Calculated properties

Q: What does r2SCAN+rVV10 give for trigonal SrZn₂As₂ (P3̄m1, No. 164)?
A: The electrons' distance to the next band at their edge is 0.60 eV, the holes' least distance to the next band, among the states near their edge is 0.00 eV, the hole mass in the lightest direction is 0.27 mₑ, the hole mass in the heaviest direction is 0.61 mₑ, the distance from the holes' edge to the other spin's is 0.00 eV and the holes' distance to the next band at their edge is 0.00 eV.

Task: estimate the r2SCAN+rVV10 result for monoclinic CuAlTeSe (Cc, No. 9).
Answer: electrons' distance to the next band at their edge 0.29 eV, holes' least distance to the next band, among the states near their edge 0.08 eV, hole mass in the lightest direction 0.29 mₑ, hole mass in the heaviest direction 1.56 mₑ, distance from the holes' edge to the other spin's 0.00 eV and holes' distance to the next band at their edge 0.16 eV

Task: estimate the DFT (r2SCAN) result for rhombohedral Mg₄HgS₅ (R3m, No. 160).
Answer: electrons' distance to the next band at their edge 1.73 eV, holes' least distance to the next band, among the states near their edge 0.00 eV, hole mass in the lightest direction 0.72 mₑ, distance from the holes' edge to the other spin's 0.00 eV and holes' distance to the next band at their edge 0.00 eV

Q: What does DFT (r2SCAN) give for tetragonal Zn₃BeO₄ (I4̄2m, No. 121)?
A: The electrons' distance to the next band at their edge is 4.00 eV, the holes' least distance to the next band, among the states near their edge is 0.00 eV, the hole mass in the lightest direction is 1.61 mₑ, the hole mass in the heaviest direction is 1.74 mₑ, the distance from the holes' edge to the other spin's is 0.00 eV and the holes' distance to the next band at their edge is 0.00 eV.

Q: What does r2SCAN+rVV10 give for Ag2SiF6 (C2/m)?
A: The electrons' distance to the next band at their edge is 3.89 eV, the holes' least distance to the next band, among the states near their edge is 0.01 eV, the hole mass in the lightest direction is 6.98 mₑ, the hole mass in the heaviest direction is 20.6 mₑ, the distance from the holes' edge to the other spin's is 0.00 eV and the holes' distance to the next band at their edge is 0.12 eV.

Task: estimate the DFT (r2SCAN) result for geikielite (MgTiO₃).
Answer: electrons' distance to the next band at their edge 0.26 eV, holes' least distance to the next band, among the states near their edge 0.00 eV, hole mass in the lightest direction 3.81 mₑ, hole mass in the heaviest direction 5.10 mₑ, distance from the holes' edge to the other spin's 0.00 eV and holes' distance to the next band at their edge 0.27 eV

Q: What does r2SCAN+rVV10 give for orthorhombic Bi₂SiO₅ (Cmc2₁, No. 36)?
A: The electrons' distance to the next band at their edge is 1.05 eV, the holes' least distance to the next band, among the states near their edge is 0.45 eV, the hole mass in the lightest direction is 0.69 mₑ, the hole mass in the heaviest direction is 6.13 mₑ, the distance from the holes' edge to the other spin's is 0.00 eV and the holes' distance to the next band at their edge is 0.55 eV.

Task: estimate the DFT (r2SCAN) result for tetragonal Mg₅SeS₄ (I4/mmm, No. 139).
Answer: electrons' distance to the next band at their edge 0.59 eV, holes' least distance to the next band, among the states near their edge 0.00 eV, hole mass in the lightest direction 0.96 mₑ, hole mass in the heaviest direction 1.26 mₑ, distance from the holes' edge to the other spin's 0.00 eV and holes' distance to the next band at their edge 0.00 eV

Q: What does r2SCAN+rVV10 give for α-LiAlO₂ (R3̄m, No. 166)?
A: The electrons' distance to the next band at their edge is 1.85 eV, the holes' least distance to the next band, among the states near their edge is 0.06 eV, the hole mass in the lightest direction is 0.89 mₑ, the hole mass in the heaviest direction is 4.11 mₑ, the distance from the holes' edge to the other spin's is 0.00 eV and the holes' distance to the next band at their edge is 0.38 eV.

Q: What does r2SCAN+rVV10 give for trigonal SnB₂O₃F₂ (P31m, No. 157)?
A: The electrons' distance to the next band at their edge is 1.42 eV, the holes' least distance to the next band, among the states near their edge is 1.65 eV, the hole mass in the lightest direction is 1.04 mₑ, the hole mass in the heaviest direction is 2.61 mₑ, the distance from the holes' edge to the other spin's is 0.00 eV and the holes' distance to the next band at their edge is 1.91 eV.

Q: What does r2SCAN+rVV10 give for orthorhombic CaSc₂O₄ (Pnma, No. 62)?
A: The electrons' distance to the next band at their edge is 0.52 eV, the holes' least distance to the next band, among the states near their edge is 0.00 eV, the hole mass in the lightest direction is 1.42 mₑ, the hole mass in the heaviest direction is 4.68 mₑ, the distance from the holes' edge to the other spin's is 0.00 eV and the holes' distance to the next band at their edge is 0.10 eV.

Task: estimate the r2SCAN+rVV10 result for rhombohedral GdBiS₃ (R3c, No. 161).
Answer: electrons' distance to the next band at their edge 0.18 eV, holes' least distance to the next band, among the states near their edge 0.23 eV, hole mass in the lightest direction 0.50 mₑ, hole mass in the heaviest direction 0.59 mₑ, distance from the holes' edge to the other spin's 0.00 eV and holes' distance to the next band at their edge 0.41 eV